Computed values

CaCs2ClI3 (space group Immm) / HSE06 / unit-cell parameter a 5.412 Å / length of lattice vector b 6.182 Å / cell length c 19.77 Å / ρ 3.626 g/cc / average nearest-neighbour interatomic distance 3.229 Å / shortest interatomic contact 2.706 Å
ZnBeS2 (space group Pmn2_1), (010)-oriented surface, 7.2 Å film / GGA-PBEsol / surface energy γ 0.58 J m⁻²
GaRbSbH (space group P3m1), Si substitutional on Sb (Si_Sb), 1 in 9 / GGA-PBEsol (remark: doubtful) / substitution energy E_sub 1.58 eV
Sc3CuAl2 (space group P4/mmm), (101) surface, 15.3 Å film / vdW-DF3-opt2 / workfunction 3.89 eV
MnN (space group I4/mmm), B substituting for N, 1 in 16 / r²SCAN / density of electronic states g(E) within roughly 0.4 eV on either side of the Fermi level 0.310 states/eV per atom / spin polarization near the Fermi level -4.80 % / total spin magnetic moment of the cell 1.061 μB / maximum local spin moment 3.525 μB
Zn5BeS3Se3 (space group Cm), Br substitutional on S (Br_S) (site 2 of 3), 1 in 9 / HSE06 / substitution energy E_sub 2.42 eV
AlMg3Ba2Ge4 (space group P-4m2), neutral Ba self-interstitial (Ba_i), 30-atom cell / mBEEF / density of electronic states g(E) within roughly 0.4 eV on either side of the Fermi level 0.199 states/eV per atom
Al2SiTe (space group I-42d), (110)-oriented surface, 18.9 Å film / GGA-PBEsol / surface energy γ 0.71 J m⁻²
AlNi2V (space group P4/mmm), Pd substitutional on Ni (Pd_Ni), 1 in 16 / HSE06 / substitution energy E_sub -0.28 eV
Co3V (space group Pm-3m), Ge substitutional on Co (Ge_Co), 1 in 24 / GGA-PBEsol / density of electronic states g(E) within roughly 0.4 eV on either side of the Fermi level 0.927 states/eV per atom
BiHf4AsP2 (space group P-6m2), (11-20)-oriented surface, 7.5 Å film / GGA-PBEsol / workfunction 4.12 eV
B2 VRu (space group Pm-3m), Mo substituting for V, 1 in 16 / r²SCAN+rVV10 / substitution energy E_sub 0.98 eV
Hf2TiTe6, neutral Te vacancy (next to 3 Hf) in a sheet, 27-atom cell, from the pure elements / PET-MAD-S 1.6 (machine-learned potential) / formation energy E_f 2.33 eV
InNiNb4C2 (space group P-6m2) / r²SCAN / ΔHf -0.46 eV atom⁻¹
HgHI (space group P1), sheet, 2 layers / rev-vdW-DF2 / ionization potential 6.24 eV
CuCsO (space group I4/mmm) / HSE06 / G_Hill 8.76 GPa / VRH-averaged elastic modulus E 23.55 GPa / elastic constant C11 40.62 GPa / elastic constant C12 16.96 GPa / elastic constant C13 16.74 GPa / elastic constant C33 44.25 GPa